Computed values

OFR2 run on PdNa2S2 (No. 36) finished: conduction-band effective mass = 0.71 m₀
BEEF-vdW run on SrB2S4 (No. 66) finished: conduction-band effective mass = 0.66 m₀
vdW-DF2 run on Sc2Sr2O5 (No. 123), -2% uniaxial deformation along [100] finished: conduction-band effective mass = 0.77 m₀
DFT-r2SCAN run on Bi3SbO2S4 (No. 8), at 4.5 GPa finished: conduction-band effective mass = 0.27 m₀
DFT-HSE06 run on IrZrLiSi (No. 216) finished: conduction-band effective mass = 0.44 m₀
DFT-r2SCAN run on BiCaBaBr (No. 166), at the lattice parameters of BaCaSbBr finished: conduction-band effective mass = 0.68 m₀
DFT-PBEsol run on Sn2La2O7 (No. 227), -1% uniaxial deformation along [001] finished: conduction-band effective mass = 0.35 m₀
r2SCAN+D4 run on BSe (No. 166), at 4 GPa finished: conduction-band effective mass = 0.32 m₀